DFT-PBEsol run on rhombohedral Ga3InSb2As2 (space group No. 160) finished: formation energy = -0.17 eV/atom
SCAN+rVV10 run on rhombohedral Al3InP3As (space group No. 160) finished: formation energy = -0.57 eV/atom
DFT-PBEsol run on rhombohedral ZnPb6S2Se5 (space group No. 160) finished: formation energy = -0.35 eV/atom
DFT-PBEsol run on MnRu3Ga2 (space group P-3m1) finished: formation energy = -0.25 eV/atom
DFT-r2SCAN run on hexagonal Hf2OSe (space group No. 194) finished: formation energy = -1.58 eV/atom
SevenNet-l3i5 (machine-learned potential) run on orthorhombic CuPt (space group No. 51) finished: formation energy = -0.12 eV/atom
r2SCAN+SOC run on monoclinic BiY2SbS6 (space group No. 6) finished: formation energy = -1.34 eV/atom
PET-OMat-S (machine-learned potential) run on tetragonal Cu2SrSi2 (space group No. 139) finished: formation energy = -0.35 eV/atom
DFT-HSE06 run on tetragonal Sc2Ba2Si2O (space group No. 139) (remark: doubtful: it includes the strain energy of another functional's geometry) finished: formation energy = -1.38 eV/atom
DFT-r2SCAN run on Ta3NbAsN3 (space group Cm) finished: formation energy = -0.85 eV/atom
DFT-HSE06 run on rhombohedral ordered MgS0.8Te0.2 (space group No. 160) (remark: doubtful: it includes the strain energy of another functional's geometry) finished: formation energy = -1.40 eV/atom
DFT-r2SCAN run on orthorhombic Sn2CdZnLa3 (space group No. 44) finished: formation energy = -0.70 eV/atom
RPA@r2SCAN run on orthorhombic NbSi (space group No. 63) finished: formation energy = -0.55 eV/atom
vdW-DF2 run on Zr2NbIr2 (space group Immm) finished: formation energy = -0.66 eV/atom
RPA@r2SCAN run on Ni3AuIn4 (space group Im-3m) finished: formation energy = -0.08 eV/atom
DFT-HSE06 run on cubic PtGeSi (space group No. 216) finished: formation energy = -0.01 eV/atom
DFT-HSE06 run on BaSrMg4In2Ga2 (space group Amm2) finished: formation energy = -0.35 eV/atom
r2SCAN+D3(BJ) run on W2Ta2S7Se (space group P3m1) finished: formation energy = -1.07 eV/atom
vdW-DF3-opt2 run on trigonal NbTiZr2N4 (space group No. 156) finished: formation energy = -1.74 eV/atom
DFT (LDA) run on monoclinic GaHg2CuTe3S (space group No. 8) finished: formation energy = -0.24 eV/atom
DFT-PBEsol run on hexagonal Al6Ga2Ru (space group No. 189) finished: formation energy = -0.22 eV/atom
DFT-r2SCAN run on monoclinic InYK2O4 (space group No. 10) finished: formation energy = -2.39 eV/atom
r2SCAN+SOC run on orthorhombic V2NbHfC4 (space group No. 25) finished: formation energy = -0.67 eV/atom
PET-MAD-S 1.6 (machine-learned potential) run on Ba2AgP (space group R-3m) finished: formation energy = -0.80 eV/atom